Simulation summary

1. ZrTi3Zn8 (P3m1, no. 156): HSEsol N(E) within ~0.4 eV of EF 0.348 states/eV per atom, electron spin polarization in an energy window around EF -9.64 %, maximum local spin moment 1.523 μB
2. BaMn2Bi2 (I4/mmm), (101) surface, 4.3 Å film: HSEsol (remark: not the ground state; doubtful: it includes the strain energy of another functional's geometry) surface energy 0.61 J/m²
3. CrPd9Ag2 (P4/mmm, no. 123), Li substitutional on Pd (Li_Pd) (site 1 of 4), 1/18 substitution: GGA-PBEsol (remark: not the ground state) N(E) within ~0.4 eV of EF 1.003 states/eV per atom, electron spin polarization in an energy window around EF 20.15 %, cell spin magnetic moment 5.488 μB, maximum local spin moment 2.672 μB
4. NiAs-type niobium monosulfide, (11-20) face, 6.5 Å thick: r2SCAN meta-GGA work function φ 3.92 eV
5. HgGeO3 (R-3c, no. 167): r2SCAN meta-GGA computed Eg 0.53 eV
6. RhCo2Al3 (P4/mmm, no. 123), neutral missing Rh atom (V_Rh), 24 atoms per supercell: GGA-PBEsol mean radial displacement of the defect's first coordination shell (positive outward) -0.048 angstrom, maximum change in position of a host atom 0.049 angstrom
7. TeSe2 (C2/m, no. 12), two-dimensional (2D) nanosheet, 2L: MVS ionization potential (IP) 5.44 eV
8. Ba2Cu4Zn5 (C2/m, no. 12), (001) face, 6.2 Å thick: HSE06 hybrid DFT computed Eg 0.00 eV
9. Na2ZnO2 (P2_1/c, no. 14): DD-RSH-CAM computed largest gap near EF 5.010 eV, computed occupied-unoccupied gap 5.010 eV
10. Ba3SiO5 (I4/mcm), Au substituting for Si, 1 in 4: vdW-DF-C09 (remark: doubtful: it includes the strain energy of another functional's geometry) energy of substitution 11.02 eV
11. β-tellurium trioxide, Mn substitutional on Te (Mn_Te), with 25% manganese: r2SCAN meta-GGA unit-cell edge length a 4.857 angstrom, c lattice constant 12.96 angstrom, mean dopant–neighbour distance over the 6 closest atoms 1.840 angstrom, relative change in volume per atom -4.409 %
12. RbVBr3, thin film exposing the (10-10) face, about 13 Å thick, with sodium in place of the outermost rubidium: GGA-PBEsol computed Eg 0.22 eV